First-principles data

1. transition state for diffusion of O into the Ru/Si-terminated CsCl-type RuSi(110) surface, 9.6 at./nm² of adsorbed O (7 per simulation cell), path linking the weakest-bound atom's most stable surface and subsurface (to 2.15 Å depth) sites, others as surface spectators: rev-vdW-DF2 (remark: the layer reconstructs the surface, and other reconstructions may be lower; a whole plane shifted sideways, so it may depend on the slab's size; the saddle leads to a state with another adatom moved) largest O-induced displacement of a host atom (all O atoms in the cell combined) 1.73 Å, host-lattice strain energy per cell due to all O atoms 6.22 eV
2. subsurface H interstitial in W(110), adsorbate density 10.5 H nm⁻² (6/cell), lowest-energy position of the weakest-bound atom for depths from 2.15 to 4.3 Å, remaining adsorbates on the surface: rev-vdW-DF2 largest H-induced displacement of a host atom (all H atoms in the cell combined) 0.11 Å, host-lattice strain energy per cell due to all H atoms 0.29 eV
3. O absorbed interstitially beneath the Si-terminated (101̄1) surface of hexagonal MoSi₂, adsorbate density 5.6 O nm⁻² (4/cell), lowest-energy position of the weakest-bound atom for depths from 2.15 to 4.3 Å, remaining adsorbates on the surface: rev-vdW-DF2 largest O-induced displacement of a host atom (all O atoms in the cell combined) 1.03 Å, host-lattice strain energy per cell due to all O atoms 2.92 eV
4. subsurface O interstitial in Ir(111), most favorable subsurface site in the top 2.15 Å for the most weakly adsorbed atom at a coverage of 15.5 O atoms per nm² (9 per supercell), the rest left on the surface: rev-vdW-DF2 (remark: metastable, as a structure with a displaced host atom lies lower) largest O-induced displacement of a host atom (all O atoms in the cell combined) 0.50 Å, host-lattice strain energy per cell due to all O atoms 2.65 eV
5. N absorbed interstitially below the ferromagnetic Ni(111) surface, 2.1 × 10¹⁴ N atoms/cm², most stable position down to a depth of 2.15 Å: rev-vdW-DF2 maximum displacement of the host atoms 0.20 Å, host-lattice strain energy 0.48 eV
6. transition state for diffusion of N into the Si-terminated tetragonal WSi₂(112) surface, N overlayer of 9.7 nm⁻² (8/cell), least-bound adatom between its lowest-energy sites at depth ≤ 2.15 Å and at 2.15–4.3 Å, the rest remaining on the surface: rev-vdW-DF2 (remark: the layer reconstructs the surface, and other reconstructions may be lower) largest N-induced displacement of a host atom (all N atoms in the cell combined) 1.78 Å, host-lattice strain energy per cell due to all N atoms 7.35 eV
7. subsurface F interstitial in Rh(100), adsorbate density 10.4 F nm⁻² (6/cell), lowest-energy position of the weakest-bound atom for depths from 2.15 to 4.3 Å, remaining adsorbates on the surface: rev-vdW-DF2 largest F-induced displacement of a host atom (all F atoms in the cell combined) 0.52 Å, host-lattice strain energy per cell due to all F atoms 3.00 eV
8. transition state for diffusion of O into the Si/Ti-terminated C54-TiSi2(131) surface, axes a < b < c, 1.4 O atoms/nm², between its most stable site on the surface and that up to 2.15 Å deep: rev-vdW-DF2 maximum displacement of the host atoms 1.24 Å, host-lattice strain energy 1.06 eV
9. interstitial hydrogen just below the Si/Ti-terminated (210) surface of TiSi, axes b < c < a, 1.0 H atoms/nm², most stable site up to 2.15 Å deep: rev-vdW-DF2 maximum displacement of the host atoms 0.08 Å, host-lattice strain energy 0.06 eV
10. subsurface interstitial B under the Cu(100) surface, 1.7 B atoms/nm², most stable site 2.15 to 4.3 Å deep: rev-vdW-DF2 maximum displacement of the host atoms 0.28 Å, host-lattice strain energy 0.60 eV
11. interstitial nitrogen just below the Ni/Si-terminated (010) surface of NiSi, in the b < a < c setting, the most weakly bound of 6 N adatoms per cell (10.4 nm⁻²), in its most stable site 2.15 to 4.3 Å beneath the surface, the others remaining adsorbed: rev-vdW-DF2 largest N-induced displacement of a host atom (all N atoms in the cell combined) 1.11 Å, host-lattice strain energy per cell due to all N atoms 4.30 eV
12. interstitial oxygen just below the Co/Si-terminated (100) surface of CoSi, adsorbate density 5.1 O nm⁻² (4/cell), lowest-energy position of the weakest-bound atom for depths from 2.15 to 4.3 Å, remaining adsorbates on the surface: rev-vdW-DF2 largest O-induced displacement of a host atom (all O atoms in the cell combined) 0.54 Å, host-lattice strain energy per cell due to all O atoms 2.71 eV
13. transition-state structure for S diffusing into the Pd(111) slab, between the most stable absorbed states of S at depths ≤ 2.15 Å and 2.15–4.3 Å, at 1.7 atoms/nm²: rev-vdW-DF2 (remark: the saddle leads to a state with a displaced host atom) maximum displacement of the host atoms 2.17 Å, host-lattice strain energy 3.22 eV
14. N* on Ru(101̄0), least strongly bound atom of the N adlayer (4.3 nm⁻², 3 per cell), lowest-energy site, other adatoms remaining on the surface: rev-vdW-DF2 largest N-induced displacement of a host atom (all N atoms in the cell combined) 0.19 Å, host-lattice strain energy per cell due to all N atoms 0.48 eV
15. the transition state for diffusion of B into the Mo(100) surface, 1.3 B atoms/nm², between its most stable site on the surface and that up to 2.15 Å deep: rev-vdW-DF2 (remark: the saddle leads to a state with a displaced host atom) maximum displacement of the host atoms 1.14 Å, host-lattice strain energy 1.35 eV
16. F(ads) on the (Si,Ti)-terminated (0001) face of Ti₅Si₃, least strongly bound atom of the F adlayer (4.2 nm⁻², 2 per cell), lowest-energy site, other adatoms remaining on the surface: rev-vdW-DF2 largest F-induced displacement of a host atom (all F atoms in the cell combined) 0.47 Å, host-lattice strain energy per cell due to all F atoms 0.63 eV
17. transition state for diffusion of O into the Ni-terminated δ-Ni2Si(100) surface, b < a < c, 1.9 × 10¹⁴ cm⁻² O, connecting the most stable on-surface and ≤2.15 Å subsurface sites: rev-vdW-DF2 maximum displacement of the host atoms 0.42 Å, host-lattice strain energy 0.78 eV
18. F adsorbed on Si-terminated PtSi(011), axis convention b < a < c, θ(F) = 1.3 nm⁻², most favourable site: rev-vdW-DF2 maximum displacement of the host atoms 0.11 Å, host-lattice strain energy 0.05 eV
19. subsurface interstitial B under the Si-terminated MnP-type RhSi(011) surface, in the b < a < c setting, B surface density 1.3 atoms/nm², most stable site at depth d, 2.15 Å ≤ d ≤ 4.3 Å: rev-vdW-DF2 maximum displacement of the host atoms 0.36 Å, host-lattice strain energy 0.85 eV